DFT results

According to r²SCAN on r²SCAN+rVV10 geometries, a C atom (bonded to H and 2 C) of intact adsorbed hexafluoroacetylacetone (enol) on bare Si(100) in the p(2×2) buckled-dimer reconstruction (coverage 0.85 per nm²) (remark: less sure, as electrons probably drifted into a level that the hole pulls down) has an atoms-in-molecules (AIM) charge on C with the core vacancy present and its charge counted of -1.21 e and a Bader electron gain ΔN of the adsorbate in response to core ionization (overestimates the transferred charge) of 0.28.
According to ωB97X-D3(BJ), the gas-phase reaction Ru(EtCp)2 + SiH(NH2)3 → RuH(EtCp) + Si(NH2)3(cyclo[C(CH2CH3)CHCHCHCH]) (second reactant: a molecular model of a hydride on nitride; surface modeled: silicon nitride) has a Ru-H bond length in the first product (bond formed by the reaction) of 1.66 angstrom, a Ru–H Mayer bond order in the first product (new bond) of 0.91, a Hirshfeld partial charge on the Ru atom of the first product of 0.29 e, a r(Si–C) for the bond formed in the second product of 1.92 angstrom, a Si–C Mayer bond order in the second product (new bond) of 0.85 and a Hirshfeld charge at the Si center of the second product of 0.45 e.
At the r²SCAN + T-matrix and Boltzmann transport level, Ag replacing Si (AgSi) in 4H-silicon carbide (4H polytype, hexagonal (h) Si site, neutral, 3 unpaired electrons, 1e20 defects/cm³, averaged over directions) (remark: this method missed its lab check; leaves out scattering by the defect's spin or reorientation) shows a phonon heat conductivity at a temperature of 200 K of 236 W/m-K, a phonon heat conductivity at a temperature of 400 K of 123 W/m-K and a phonon heat conductivity at a temperature of 600 K of 87.5 W/m-K.
At the HSE06 ΔSCF on r²SCAN geometries level, a Zn atom (neighbours O at 1.88, 1.92, 1.96 and 2.37 Å; nearest metal Ga at 2.90 Å) in InGaZnO$_4$ (amorphous, low density, 5.24 g/cm³) (defect-free, quenched sample 7) (remark: not checked against measurements; a learned potential made the glass) shows a Zn 2p BE shift vs. mean Zn BE of the defect-free film of 0.68 eV.
According to r²SCAN+rVV10, the reaction MoCl5 → MoCl4* + Cl* on Ru(0001) with 1 ML of H in fcc hollow sites (1.01 nm² cell) (remark: not checked against measurements) has an annealed-surface reaction energy, separated reactants to adsorbed products of -1.15 eV.
At the PBEsol ΔSCF on r²SCAN+rVV10 geometries level, an F atom (bonded to C, and to Ti of the surface; F-C 1.57 Å, F-surface Ti 2.10 Å; one of 2 alike) of intact adsorbed hexafluorobutadiene on pristine C54 TiSi$_2$(001) (coverage 0.64 per nm²) (remark: not checked against measurements; the thin slab distorts; the surface is metastable, as it has a lower form; at best metastable, as a reacted form is lower) shows a F 1s binding energy plus the adsorbate-free surface's work function, minus the 1s binding energy of F bonded to C in gaseous C$_4$F$_6$ at 1.35 Å from its heavy neighbor of -4.26 eV.
At the r²SCAN+rVV10 level, the reaction Si-O + H2O → Si-OH + H-O of one molecule with one Si-O bond in Si$_{28}$B$_6$P$_4$O$_{75}$ model of BPSG with three B and two P for every 14 Si (at one 1.62 Å bond picked for a low transition state, with the attacked Si bonded to 4 O, and the leaving O to 2 Si at an angle of 144° to the bond, in the product) (remark: the glass is a bond-switching model) shows a Bader charge on the attacked Si atom of 3.25 e, a net atomic charge of the leaving O from Bader analysis of -1.49 e, a q$_{Bader}$(O of the molecule) of -1.47 e and a net Bader charge on the transferring H of 0.70 e.
At the r²SCAN+rVV10 level, the reaction O-H* + HfI4 → O-HfI3* + HI at a full inhibitor layer of ethanol (bound by EtOH + OH* → C2H5O* + H2O; 5.9 per nm²) on a-HfO$_2$ with an OH site density of 6.7 sites/nm² (1.19 nm² cell) (remark: an unconfirmed saddle; one patch of a glass that a learned potential made) shows a Bader atomic charge of the O atom taking part in the reaction, at the transition state of -1.32 e, a Bader atomic charge of the H atom taking part in the reaction, at the transition state of 0.13 e, a Bader atomic charge of the Hf atom taking part in the reaction, at the transition state of 2.43 e and a Bader atomic charge of the I atom taking part in the reaction, at the transition state of -0.14 e.
According to r²SCAN+SOC, CdLi$_2$Pb (Fm$\bar{3}$m, no. 225) (r2SCAN structure) has a G/A (ballistic) across (001) of 0.485 ×10¹⁵ S/m², a G/A (ballistic) across (110) of 0.543 ×10¹⁵ S/m² and a G/A (ballistic) across (111) of 0.558 ×10¹⁵ S/m².
At the harmonic transition-state theory on RPBE//rev-vdW-DF2 level, the loss of one H atom from adsorbed CHCHCHC to the W(110) surface, leaving CCHCHC* and H* shows a 200 °C forward rate constant, log10(k/s⁻¹) of 7.0, a 300 °C forward rate constant, log10(k/s⁻¹) of 8.1, a 400 °C forward rate constant, log10(k/s⁻¹) of 8.9 and a common logarithm of the rate constant of the back reaction in s⁻¹ per site, at 300 °C and unit coverages of 4.1.
According to r²SCAN+rVV10, the reaction MoCl5 → MoCl4* + Cl* at a full inhibitor layer of 3-hexyne (bound by hexyne → C6H9* + ½ H2; 3.0 per nm²), less one molecule per cell, on clean (111) surface of platinum (1.67 nm² cell) (remark: not checked against measurements; an unconfirmed saddle) has an energy of the transition state with respect to the separated reactants of -1.49 eV, an energy barrier with respect to the adsorbed state of 0.59 eV and a ΔE‡ shift of the TS level by the inhibitor (inhibited − uninhibited, best site on each) of 1.62 eV.
At the RPBE//r²SCAN+rVV10 level, the etch step (*O)2SiF2 + HF(g) + NH3(g) → (*O)SiF3 + *OH + NH3(g) (HF breaking the Si-O back bond, with NH3 as the proton's relay) on a-SiO$_2$ with 4.1 F atoms/nm² (at the Si that starts bonded to F at 1.56, F at 1.58, O at 1.60 and O at 1.61 Å, whose 1.61 Å bond breaks, 1.45 nm² cell) (remark: r2SCAN+rVV10 missed its lab check on barriers; a barrierless path may exist; a higher saddle may lie on the way; a lower adsorbed state, with the proton already passed, may exist; one patch of a glass that a learned potential made; one site of one small amorphous model; the saddle covers only a later part of the step; the surface is metastable, as it has a lower form) shows a reaction barrier measured from the adsorbed initial state of -0.06 eV and an overall energy barrier (largest increase from any state to a subsequent one, including desorption) of 0.39 eV.